Computed values

Formula; Space group; System; Theory; Remark; Result
Ga₃AlO₆; Cm; -; PBE+D3(BJ); doubtful: it includes the strain energy of another functional's geometry; enthalpy of formation -2.17 eV per atom
α-WSi₂; -; (110) slab, 11.4 Å film; GGA-PBE; -; "mean distance to the closest neighbouring atom 2.551 Å; film thickness measured between the outermost atomic centers 9.233 Å; minimum distance between any two atoms 2.511 Å"
TiSiC2; P63mc; -; DFT-LDA; doubtful: it includes the strain energy of another functional's geometry; enthalpy of formation -0.10 eV per atom
MoPt2-type Ni₂V; -; (001) slab, 11.3 Å film; GGA-PBEsol; -; "mean distance to the closest neighbouring atom 2.473 Å; film thickness measured between the outermost atomic centers 9.904 Å; minimum distance between any two atoms 2.470 Å"
Cr3S4-type FeTi2S4; C2/m; (001) surface, 5.3 Å film; GGA-PBE; -; calculated band gap Eg 0.00 eV
WN; P6₃/mmc; (101̄0) slab, 4.9 Å film; GGA-PBEsol; -; "mean distance to the closest neighbouring atom 2.105 Å; film thickness measured between the outermost atomic centers 3.691 Å; minimum distance between any two atoms 2.105 Å"
LiSbSe₂; P2₁/m; Ge_{Sb}, 25% Ge; PBE+D3; doubtful: the moment doesn't fit the electron count, so bands are partly filled on this k-mesh; "net μ_spin per cell 0.694 Bohr magnetons; maximum spin magnetic moment on a single atom 0.072 Bohr magnetons"
InGa2Al2As5; Cm; -; PET-MAD-S 1.6+D3(BJ) (machine-learned potential); without LO-TO splitting; highest optical phonon frequency at Γ 366 cm^-1